Computed values

Ti5WCo4 [P4/mmm] was studied in PET-OMat-S (machine-learned potential), where its heat of formation equals -0.31 eV/atom.
Ba3Cd3Ga6LiZn2 [#5] was studied in r2SCAN+D4 (remark: doubtful: it includes the strain energy of another functional's geometry), where its heat of formation equals -0.35 eV/atom.